Relaxed structures from a DFT study of randomly placed Ti atoms on Al sites in CuAl2 (I4/mcm); 2.9 per 100 lattice sites, or 4% of the Al sites

They can include metastable forms, forms that only their symmetry keeps from distorting, and reference structures, such as a clean host or a free molecule. Many lattices were held, and may come from another functional. Learned potentials proposed many of the starting structures, and made any amorphous part.

A periodic cell (134 Al, 70 Cu and 6 Ti atoms), relaxed in PBEsol with the lattice free:
210
Lattice="-11.9469 -5.9568 4.7661 -6.0387 12.0137 -4.8041 -2.9974 -9.0083 -12.0321" pbc="T T T"
Cu -9.077 2.955 -15.624
Al -8.142 -1.017 -14.429
Al -10.048 0.908 -14.411
Cu -8.93 -3.048 -13.195
Cu -12.049 0.025 -13.198
Cu -9.131 3.005 -13.211
Al -10.961 -4.026 -12.172
Al -14.056 -5.069 -12.076
Al -12.864 -2.104 -12.062
Al -18.918 -1.977 -12.055
Al -3.928 -6.979 -11.99
Al -8.058 -5.083 -12.027
Al -5.006 -3.985 -12.034
Al -17.05 -3.903 -12.024
Al -6.949 -2.088 -11.973
Al -15.994 -0.99 -11.995
Al -10.016 -1.021 -12.04
Al -14.09 0.937 -12.036
Al -8.176 0.928 -11.956
Al -11.16 2.081 -11.998
Cu -8.994 -8.977 -10.875
Cu -18.028 -6.021 -10.856
Cu -12.006 -5.98 -10.876
Cu -14.961 -3.017 -10.872
Cu -6.025 -6.014 -10.844
Cu -8.974 -3.019 -10.775
Cu -12.056 -0.007 -10.804
Cu -6.049 0.024 -10.821
Cu -9.053 3.096 -10.839
Al -9.861 -11.052 -9.675
Al -12.873 -9.869 -9.699
Al -14.053 -6.878 -9.659
Al -16.007 -4.993 -9.652
Al -12.95 -3.939 -9.682
Ti -17.253 -2.169 -9.689
Al -14.12 -0.978 -9.657
Al -7.016 2.102 -9.651
Al -6.973 -9.977 -9.63
Al -17.021 -8.031 -9.643
Al -5.073 -8.048 -9.626
Al -10.97 -7.935 -9.602
Al -8.085 -6.939 -9.611
Al -9.971 -5.034 -9.62
Al -3.952 -4.993 -9.591
Al -19.134 -4.097 -9.634
Al -6.889 -3.926 -9.613
Al -11.057 -2.015 -9.61
Al -5.045 -2.026 -9.608
Al -8.109 -0.884 -9.625
Al -16.021 0.927 -9.645
Al -10.021 1.016 -9.632
Al -13.002 2.041 -9.614
Al -11.099 3.97 -9.622
Al -8.068 5.157 -9.613
Cu -11.912 -11.908 -8.487
Cu -8.977 -9.014 -8.46
Cu -14.928 -8.937 -8.478
Cu -5.989 -6.016 -8.451
Cu -12.019 -5.925 -8.455
Cu -15.008 -2.999 -8.451
Cu -18.101 0.091 -8.472
Cu -18.051 -6.016 -8.438
Cu -9.016 -2.92 -8.418
Cu -12.07 0.016 -8.417
Cu -6.048 0.077 -8.434
Cu -15.04 2.991 -8.428
Cu -9.031 3.074 -8.437
Cu -5.999 6.01 -8.428
Al -13.999 -10.976 -7.274
Al -11 -9.871 -7.25
Al -12.871 -7.949 -7.255
Al -15.961 -6.918 -7.267
Al -17.073 -3.883 -7.281
Al -18.954 -1.973 -7.296
Al -16.049 -0.974 -7.341
Al -12.966 3.986 -7.267
Al -7.988 7.061 -7.302
Al -7.006 -8.017 -7.236
Ti -9.79 -6.789 -7.222
Al -3.947 -6.848 -7.239
Al -14.057 -4.999 -7.241
Al -7.883 -4.89 -7.237
Al -2.043 -4.9 -7.151
Al -11.033 -3.938 -7.247
Ti -5.1 -3.851 -7.216
Al -12.972 -2.041 -7.247
Al -7.011 -1.941 -7.222
Al -4.017 -0.956 -7.247
Al -9.984 -0.887 -7.224
Al -14.121 0.944 -7.21
Al -8.084 1.028 -7.223
Al -17.072 2.097 -7.25
Al -11.08 2.084 -7.24
Al -5.09 2.097 -7.229
Al -7.009 4.027 -7.23
Al -9.921 5.136 -7.232
Al -6.958 9.95 -7.204
Cu -11.993 -11.921 -6.087
Cu -14.937 -8.918 -6.09
Cu -18 0.064 -6.068
Cu -8.977 -9.058 -6.029
Cu -5.981 -6.018 -6.007
Cu -12.011 -5.92 -6.033
Cu -15.005 -2.952 -6.042
Cu -9.03 -2.922 -6.025
Cu -2.947 -2.889 -6.023
Cu -12.042 0.017 -6.027
Cu -6.038 0.087 -6.03
Cu -14.963 3.046 -6.035
Cu -9.027 3.069 -6.034
Cu -11.972 6.015 -6.024
Cu -6.022 5.989 -6.013
Cu -9.018 9.018 -6.006
Al -14.032 -12.915 -4.888
Al -12.912 -9.864 -4.886
Al -10.985 -7.972 -4.894
Al -8.059 -6.972 -4.854
Al -14.009 -6.882 -4.853
Al -15.944 -4.997 -4.871
Al -9.922 -5.038 -4.88
Al -3.909 -4.938 -4.854
Al -6.882 -3.916 -4.856
Al -17.019 -1.971 -4.858
Al -5.017 -2.041 -4.88
Al -3.905 0.888 -4.889
Al -15.967 1.018 -4.862
Al -9.999 0.968 -4.863
Al -12.964 -3.923 -4.824
Al -11.057 -2.013 -4.829
Al -14.085 -0.917 -4.838
Al -8.062 -0.89 -4.817
Al -12.971 2.053 -4.831
Al -6.976 2.093 -4.811
Ti -18.668 2.363 -4.836
Al -11.064 3.948 -4.838
Al -5.043 3.939 -4.781
Al -14.016 5.081 -4.841
Al -9.876 6.94 -4.792
Al -7.036 7.968 -4.769
Al -7.992 5.02 -4.662
Cu -14.923 -8.887 -3.689
Cu -8.953 -2.998 -3.671
Cu -5.979 -0.03 -3.661
Cu -5.96 -5.979 -3.628
Cu -11.964 -5.945 -3.625
Cu -14.981 -2.984 -3.639
Cu -2.974 -2.946 -3.611
Cu -12.028 0.017 -3.627
Cu -9.037 2.936 -3.642
Cu -2.935 2.962 -3.609
Cu -14.961 3.05 -3.609
Cu -11.991 6.002 -3.637
Cu -5.942 5.957 -3.595
Cu -9.049 9.036 -3.596
Al -12.866 -7.983 -2.456
Al -9.878 -6.905 -2.491
Al -10.992 -3.9 -2.467
Al -6.92 -2.053 -2.463
Al -9.944 -0.932 -2.456
Al -14.012 -5.019 -2.416
Al -7.98 -5.023 -2.447
Al -4.982 -3.95 -2.388
Al -12.942 -2.032 -2.439
Al -3.942 -0.974 -2.432
Al -15.948 -0.935 -2.448
Al -8.016 0.949 -2.438
Al -2.008 0.925 -2.395
Al -14.064 0.982 -2.415
Al -4.832 1.832 -2.416
Al -17.044 2.086 -2.438
Al -11.073 2.053 -2.425
Ti -6.73 3.709 -2.436
Al -12.935 3.988 -2.391
Al -9.946 4.946 -2.442
Al -3.949 4.981 -2.387
Al -15.87 5.156 -2.36
Ti -8.098 6.89 -2.392
Al -13.972 7.046 -2.431
Al -11.01 8.026 -2.4
Cu -8.947 -2.974 -1.268
Cu -11.912 -5.904 -1.242
Cu -14.984 -2.967 -1.231
Cu -5.969 -0.052 -1.233
Cu -12.003 0.011 -1.234
Cu -9.021 2.94 -1.231
Cu -2.941 2.961 -1.19
Cu -15.012 3.062 -1.217
Cu -11.971 6.002 -1.229
Al -12.883 -3.906 -0.052
Al -8.018 -0.926 -0.05
Al -15.94 0.978 -0.069
Al -6.961 2.052 -0.056
Al -17.106 3.936 -0.069
Al -10.759 -7.762 -0.02
Al -13.904 -6.91 -0.029
Al -9.875 -4.982 -0.043
Al -6.894 -3.951 -0.043
Al -10.98 -1.991 -0.044
Al -4.997 -2.036 -0.007
Al -2.047 -0.981 -0.008
Al -14.031 -0.919 -0.021
Al -3.914 0.906 0.029
Al -9.954 0.958 -0.019
Al -12.981 2.063 -0.027
Cu -8.931 -2.962 1.142
Cu -11.903 -5.899 1.19
Cu -11.982 0.046 1.165
Al -10.953 -3.882 2.4
Al -12.869 -2.004 2.373
Cu -11.913 -5.964 3.582

A periodic cell (134 Al, 70 Cu and 6 Ti atoms), relaxed in PBEsol with the lattice free:
210
Lattice="-2.9579 -3.0238 -12.0862 -2.9622 -14.9909 2.3867 -14.9607 3.0395 2.456" pbc="T T T"
Cu -5.91 -5.982 -10.91
Cu -8.902 -3.043 -10.876
Cu -2.893 -3.019 -10.865
Al -6.882 -16.003 -9.717
Al -7.926 -12.987 -9.682
Al -9.84 -11.045 -9.677
Al -6.846 -9.971 -9.67
Al -4.947 -8.014 -9.698
Al -7.886 -6.971 -9.667
Al -9.855 -5.036 -9.653
Al -3.893 -5.019 -9.666
Al -12.869 -3.986 -9.665
Al -6.876 -3.97 -9.693
Al -10.944 -2.076 -9.672
Al -4.961 -2.058 -9.672
Al -13.886 -0.909 -9.656
Al -10.532 -7.687 -9.616
Cu -8.899 -15.03 -8.476
Cu -11.801 -12.045 -8.483
Cu -5.914 -11.976 -8.483
Cu -14.924 -8.918 -8.485
Cu -17.905 -5.966 -8.461
Cu -5.925 -6 -8.476
Cu -8.837 -9.036 -8.408
Cu -11.932 -6.018 -8.439
Cu -8.938 -3.051 -8.441
Cu -14.888 -2.959 -8.447
Cu -2.957 -2.97 -8.427
Al -13.706 -10.793 -7.479
Al -10.921 -16.033 -7.29
Al -4.999 -15.94 -7.302
Al -12.827 -14.065 -7.257
Al -16.951 -9.955 -7.261
Al -10.983 -9.963 -7.278
Al -4.95 -9.933 -7.264
Al -15.883 -6.948 -7.259
Al -4.998 -3.962 -7.256
Al -18.743 -13.998 -7.228
Al -6.905 -14.033 -7.232
Al -9.866 -13.03 -7.209
Ti -15.625 -12.713 -7.213
Al -8 -11.139 -7.248
Al -19.964 -11.017 -7.212
Al -18.834 -8.015 -7.248
Al -12.882 -8.049 -7.238
Al -6.854 -8.039 -7.197
Al -3.947 -7.01 -7.206
Al -13.972 -5.021 -7.244
Al -7.942 -5.01 -7.237
Al -10.989 -3.975 -7.236
Al -16.961 -3.912 -7.247
Al -6.937 -2.094 -7.226
Al -12.871 -2.047 -7.22
Al -9.881 -0.979 -7.22
Al -15.839 -0.902 -7.186
Al -9.821 -6.892 -7.114
Cu -8.961 -15.091 -6.056
Cu -11.964 -12.012 -6.052
Cu -5.888 -11.981 -6.089
Cu -17.884 -5.97 -6.05
Cu -14.832 -15.032 -6.048
Cu -17.916 -11.946 -6.03
Cu -14.933 -9.001 -6.049
Cu -9.003 -9.012 -6.043
Cu -11.945 -6.011 -6.035
Cu -5.975 -5.982 -6.041
Cu -14.942 -2.97 -6.023
Cu -8.993 -3.013 -6.017
Cu -3.006 -2.965 -6.006
Cu -11.952 -0.012 -6.007
Al -16.876 -13.963 -4.917
Ti -8.03 -12.952 -4.869
Al -3.881 -11.012 -4.85
Ti -5.132 -8.224 -4.854
Al -6.931 -15.903 -4.823
Al -10.929 -14.025 -4.83
Al -5.036 -13.983 -4.842
Al -14 -12.971 -4.833
Al -15.894 -11.056 -4.825
Al -9.946 -11.035 -4.832
Al -7.063 -10.127 -4.838
Al -12.891 -9.961 -4.829
Al -18.862 -9.927 -4.827
Al -16.941 -8.012 -4.84
Al -11.012 -8.048 -4.819
Al -13.981 -6.972 -4.842
Al -7.979 -7.001 -4.826
Al -9.914 -5.07 -4.794
Al -3.98 -5.094 -4.818
Al -15.849 -5.032 -4.829
Al -12.931 -3.966 -4.82
Al -6.973 -3.986 -4.805
Al -5.09 -2.099 -4.806
Al -17.009 -2.013 -4.804
Al -11.03 -2.049 -4.803
Al -8.05 -1.003 -4.82
Al -14.013 -0.933 -4.814
Al -15.913 1.008 -4.756
Cu -8.966 -15.06 -3.61
Cu -17.963 -11.954 -3.606
Cu -11.978 -12.012 -3.628
Cu -5.908 -11.976 -3.636
Cu -14.938 -9.024 -3.644
Cu -9 -9.017 -3.608
Cu -2.907 -9.028 -3.632
Cu -17.863 -5.986 -3.628
Cu -11.977 -5.998 -3.621
Cu -6.013 -6.008 -3.61
Cu -14.979 -2.979 -3.599
Cu -9.014 -3.016 -3.605
Cu -3.019 -3.042 -3.618
Cu -11.98 -0.003 -3.586
Al -11.062 -9.924 -2.453
Al -4.975 -9.926 -2.464
Al -3.982 -7.028 -2.478
Al -5.04 -15.881 -2.378
Al -12.897 -14.044 -2.416
Al -15.935 -12.977 -2.419
Al -9.868 -12.989 -2.447
Al -3.933 -12.975 -2.393
Al -14.023 -11.054 -2.421
Al -8.011 -11.116 -2.426
Al -16.976 -9.932 -2.403
Al -6.902 -8.064 -2.44
Al -12.932 -8.026 -2.415
Al -15.876 -6.982 -2.405
Al -9.969 -6.967 -2.424
Al -8.031 -5.06 -2.405
Al -2.073 -5.072 -2.412
Al -14.018 -5.02 -2.401
Al -11.046 -3.967 -2.402
Al -5.04 -3.981 -2.414
Al -17.041 -3.949 -2.402
Al -6.963 -2.078 -2.393
Al -12.933 -2.037 -2.374
Al -0.959 -2.007 -2.418
Al -9.923 -0.971 -2.392
Al -15.929 -0.923 -2.379
Al -4.044 -0.949 -2.425
Al -13.996 0.974 -2.382
Al -6.958 -13.954 -2.315
Cu -9.023 -15.039 -1.219
Cu -11.956 -11.989 -1.239
Cu -17.947 -11.948 -1.2
Cu -5.946 -11.913 -1.228
Cu -14.918 -9.007 -1.215
Cu -8.962 -8.978 -1.242
Cu -2.954 -9.028 -1.212
Cu -11.99 -6.006 -1.203
Cu -5.976 -6.019 -1.186
Cu -14.988 -2.975 -1.184
Cu -8.998 -3.038 -1.195
Cu -2.988 -2.979 -1.221
Cu -11.939 -0.006 -1.177
Cu -6.048 -0.032 -1.19
Al -6.873 -3.923 -0.086
Ti -5.037 -14.096 -0.015
Al -10.99 -14.022 -0.024
Al -13.961 -12.956 -0.004
Ti -8.202 -12.768 0.01
Al -3.925 -11.069 -0.005
Al -15.859 -11.035 -0.008
Al -10.075 -10.833 0.015
Al -6.954 -9.969 -0.028
Al -12.882 -9.917 -0.005
Al -16.957 -8.031 -0.005
Al -4.996 -8.049 0.01
Al -13.995 -6.956 0.022
Al -2.021 -6.961 -0.034
Al -8.009 -6.944 -0.025
Al -9.943 -5.062 -0.03
Al -15.875 -5.026 0.04
Al -3.917 -5.033 -0.02
Al -12.947 -3.955 0.006
Al -0.927 -3.927 -0.036
Al -11.011 -2.047 0.036
Al -5.021 -2.04 -0.01
Al -8.029 -0.989 0.02
Al -14.014 -0.895 0.014
Al -2.01 -0.879 -0.035
Al -9.893 0.976 0.022
Al -10.928 -7.941 0.127
Cu -17.859 -12.006 1.21
Cu -11.953 -11.969 1.196
Cu -5.953 -11.942 1.194
Cu -14.949 -8.989 1.208
Cu -2.966 -8.993 1.195
Cu -8.939 -8.933 1.226
Cu -11.975 -5.967 1.222
Cu -5.925 -6.003 1.221
Cu -8.95 -3.021 1.215
Cu -14.956 -2.932 1.218
Cu -11.924 0.044 1.23
Al -6.921 -13.992 2.256
Al -9.864 -12.957 2.377
Al -15.789 -12.9 2.409
Al -7.978 -11.054 2.386
Al -16.998 -9.951 2.413
Al -15.905 -6.939 2.432
Ti -9.505 -6.468 2.387
Al -14.02 -4.992 2.423
Al -11.03 -3.902 2.393
Al -12.912 -1.98 2.426
Al -13.9 -10.938 2.526
Al -10.994 -9.865 2.476
Al -12.891 -8.005 2.452
Al -13.953 1.009 2.46
Cu -11.851 -11.983 3.602
Cu -14.974 -8.935 3.629
Cu -17.815 -11.972 3.65

A periodic cell (134 Al, 70 Cu and 6 Ti atoms), relaxed in PBEsol with the lattice free:
210
Lattice="12.0525 -5.9761 0.0081 -3.0224 -8.9991 12.0744 -3.0119 -8.9453 -12.0318" pbc="T T T"
Cu -2.977 -8.898 -10.853
Al 3.981 -12.912 -9.654
Al 7.058 -14.034 -9.631
Al 2.036 -11.043 -9.638
Al -0.998 -9.932 -9.615
Cu 3.12 -15.014 -8.4
Cu 0.027 -11.994 -8.376
Cu 6.039 -11.983 -8.441
Cu 2.995 -9.006 -8.421
Cu -2.95 -8.916 -8.406
Al 7.069 -15.902 -7.237
Al -0.889 -14.066 -7.188
Al 5.129 -14.019 -7.198
Al 2.058 -12.978 -7.187
Al 8.111 -12.871 -7.216
Al -2.092 -11.012 -7.23
Al 3.966 -11.048 -7.226
Al 0.944 -9.937 -7.225
Al 6.998 -9.892 -7.24
Al -0.93 -8.004 -7.218
Cu 3.072 -14.968 -5.989
Cu -0.02 -11.98 -5.993
Cu 6.035 -11.928 -6.04
Cu 2.997 -8.996 -6.019
Cu -2.971 -8.925 -5.994
Cu -0.024 -5.976 -6.01
Cu 6.072 -17.895 -5.945
Al 6.976 -7.981 -4.854
Al 6.919 -19.972 -4.81
Al 2.076 -16.968 -4.75
Al -0.978 -15.922 -4.764
Al 5.107 -15.844 -4.782
Al 0.981 -14.04 -4.792
Al 7.045 -13.949 -4.823
Al -2.055 -12.874 -4.799
Al 4.015 -12.911 -4.802
Al 2.057 -11.023 -4.809
Al 8.077 -10.985 -4.829
Al -0.952 -9.917 -4.812
Al 5.067 -9.9 -4.839
Al 0.963 -8.005 -4.791
Al -2.062 -6.896 -4.769
Al 3.945 -6.922 -4.82
Al -0.971 -3.924 -4.802
Al 8.075 -16.925 -4.75
Cu -3.05 -14.863 -3.598
Cu 3.063 -14.917 -3.57
Cu 0.022 -11.956 -3.599
Cu 6.039 -11.936 -3.635
Cu -2.985 -8.954 -3.58
Cu 3.014 -8.969 -3.616
Cu 9.007 -8.948 -3.64
Cu -0.023 -5.981 -3.58
Cu 6.028 -17.85 -3.544
Al 4.79 -19.749 -2.411
Al 2.037 -18.818 -2.353
Al -2.124 -16.978 -2.409
Al 3.955 -16.981 -2.378
Al 0.968 -15.882 -2.386
Al -0.962 -13.984 -2.41
Al 5.116 -13.999 -2.356
Al -3.99 -12.881 -2.364
Al 2.088 -12.895 -2.392
Al -2.016 -11.011 -2.391
Al 3.991 -10.98 -2.416
Al 9.972 -11.021 -2.407
Al 0.985 -9.91 -2.389
Al 6.959 -9.91 -2.44
Al -0.932 -8.019 -2.379
Al 5.065 -8.002 -2.436
Al 11.022 -7.979 -2.439
Al 2.056 -6.893 -2.396
Al 8.063 -6.927 -2.423
Al 0.885 -3.917 -2.387
Ti 6.729 -21.603 -2.331
Al 7.037 -15.854 -2.315
Al 8.05 -12.932 -2.331
Al 3.971 -4.975 -2.326
Cu 2.987 -14.965 -1.178
Cu -2.99 -14.925 -1.193
Cu 0.043 -11.968 -1.199
Cu 5.984 -11.927 -1.223
Cu -2.93 -9 -1.161
Cu 9 -9.015 -1.233
Cu 3.033 -8.931 -1.208
Cu 6.055 -6.008 -1.22
Cu 2.89 -2.945 -1.166
Cu 2.974 -20.908 -1.145
Cu -0.043 -17.91 -1.141
Cu 6.015 -17.937 -1.145
Cu -0.018 -5.96 -1.145
Al -4.034 -16.928 -0.066
Al 5.086 -21.855 0.021
Al 7.012 -19.988 0.042
Al -0.988 -15.904 0.035
Al 0.954 -14.023 0.012
Al -2.031 -12.89 0.021
Al 3.998 -12.947 0
Al 7.999 -11.063 -0.012
Al 2.099 -11.011 0.004
Al -0.911 -9.938 0.036
Al 5.052 -9.909 0.014
Al 6.986 -8.063 -0.012
Al 0.99 -8.025 0.015
Al 10.034 -6.998 0.029
Al 4.048 -6.89 0.011
Al 2.092 -5.036 0.024
Al 8.078 -5.042 -0.027
Ti 5.193 -3.803 -0.01
Al 0.881 -2.02 0.02
Al 1.055 -19.869 0.079
Al -2.108 -18.905 0.091
Al 3.932 -18.852 0.101
Al 2.023 -16.99 0.061
Al 8.085 -16.959 0.052
Al 4.978 -15.953 0.057
Ti 6.93 -14.083 0.053
Al -2.102 -6.948 0.06
Al -0.988 -3.938 0.06
Cu 6.037 -17.971 1.246
Cu 2.957 -14.96 1.243
Cu -2.988 -14.942 1.23
Cu 0.033 -11.988 1.204
Cu 5.97 -11.948 1.221
Cu 9.002 -9.049 1.178
Cu 3.033 -8.939 1.202
Cu 6.104 -6.023 1.221
Cu 2.976 -2.999 1.243
Cu 3.08 -20.962 1.256
Cu -0.032 -17.932 1.268
Cu -2.944 -8.982 1.283
Cu -0.014 -6.03 1.252
Al -2.083 -17.018 2.435
Al 3.947 -17.02 2.441
Al 7.026 -15.869 2.436
Al -0.956 -14.013 2.437
Al 5.061 -14.027 2.385
Al -3.959 -12.919 2.433
Al 2.044 -12.923 2.439
Al -2.013 -11.042 2.44
Al 3.964 -11.019 2.411
Al 1.036 -9.979 2.421
Al 5.127 -8.065 2.382
Ti 11.196 -8.102 2.403
Al 8.175 -6.99 2.389
Al 2.115 -6.938 2.446
Al 4.057 -5.033 2.376
Al 5.106 -20.004 2.47
Al 2.067 -18.892 2.477
Al -5.006 -15.91 2.459
Al 0.951 -15.929 2.477
Al 8.044 -12.893 2.455
Al 9.993 -11.011 2.494
Al 7.003 -9.983 2.473
Al -0.886 -8.101 2.477
Al 1.031 -4.065 2.479
Cu 6.033 -17.902 3.629
Cu 3.017 -14.978 3.632
Cu -0.007 -11.996 3.622
Cu 5.947 -12.02 3.639
Cu 3.084 -9.006 3.622
Cu 9.054 -8.969 3.63
Cu -2.986 -14.96 3.651
Cu -2.949 -9.016 3.67
Cu 0.074 -6.088 3.663
Al 7.005 -19.96 4.837
Al 8.08 -16.986 4.846
Al 5.081 -15.844 4.833
Al 0.92 -14.044 4.824
Al -2.071 -12.935 4.836
Al 3.902 -12.921 4.815
Ti 8.065 -11.084 4.84
Al -2.004 -6.963 4.84
Al 4.072 -6.978 4.814
Al -1.001 -3.972 4.798
Al 2.022 -17.016 4.851
Al -0.986 -15.952 4.863
Al 7.021 -13.948 4.872
Al 1.99 -10.995 4.882
Al 5.107 -9.982 4.851
Al -0.917 -9.943 4.908
Al 1.007 -8.098 4.887
Al 7.057 -8.114 4.85
Cu 6.023 -17.916 6.031
Cu 2.958 -14.947 6.033
Cu -0.084 -12.036 6.041
Cu 3.086 -8.961 6.043
Cu 0.029 -5.967 6.041
Cu 9.017 -14.953 6.062
Cu 5.905 -12.008 6.097
Al 6.957 -15.897 7.246
Al 6.963 -9.919 7.176
Al -1.008 -14.05 7.294
Al 4.982 -14.009 7.284
Al 1.913 -12.906 7.26
Al 8.025 -12.829 7.268
Al -2.073 -10.997 7.257
Al 3.832 -11.003 7.259
Ti 0.894 -9.883 7.264
Al -1.055 -7.946 7.343
Cu 2.957 -14.944 8.437
Cu 8.939 -14.903 8.444
Cu -0.116 -11.998 8.489
Cu 5.839 -11.945 8.482
Cu 3.009 -8.965 8.504
Al -1.031 -9.887 9.624
Al 6.936 -13.972 9.671
Al 3.86 -12.908 9.731
Al 1.928 -11.028 9.687
Cu 8.98 -14.966 10.838
